Simulation summary

With HSE06+D3(BJ), we obtain for a V_S–F complex near the a-SiO2/1L-MoS2 interface (distance to interface 1 = 1.5 Å, in 1L-MoS2) (remark: one site in one model; this method missed its lab check) a defect level (+1/0) above the valence band edge of monolayer MoS2 of 1.06 eV and a defect level (0/-1) above the valence band edge of monolayer MoS2 of 1.95 eV.